a-InGaZnO₄ (cooling rate 3 K/ps), Zn atom (bonded to 4 O; 3.40 Å from the defect) at an O vacancy holding one H (charge +1; as H on metal; the missing O was bonded to 2 In and 1 Zn; nearest metals Zn at 2.1 Å, In at 2.1 Å, In at 2.1 Å, Ga at 3.0 Å and Zn at 3.5 Å) / r²SCAN (remark: not checked against measurements; a learned potential made the glass; without the cell's charged background, about 0.2 eV higher per unit of positive charge; with the core hole its sign may differ) / initial-state Zn 1s binding-energy shift (relative to its element's mean in the defect-free film) 0.46 eV / initial-state Zn 1s binding-energy shift (relative to the same atom without the defect) 0.10 eV